{"formula": "gallium phosphide (110) on top of ScAlN2(110) [wurtzite (10-10)]", "xc": "r2SCAN+rVV10 with HSE06 band edges", "valence band step from ScAlN2 to GaP [eV]": 1.45, "conduction band step from ScAlN2 to GaP [eV]": -0.55}
{"formula": "chromium monoboride (021)/potassium phosphide (0001)", "xc": "r2SCAN+rVV10 with HSE06 band edges", "remark": "this method failed a lab check: a barrier's change between two metals on one substrate", "n-type barrier height [eV]": -0.22, "p-type barrier height [eV]": 1.09}